Calculated properties

Ti4AlSnC2 (space group P-6m2) | LAK | volume 14.7 Å³ per atom
Rh3Pb2S2 (space group R-3m), +1.6% biaxial strain in the (0001) plane | optB88-vdW | volume 20.3 Å³ per atom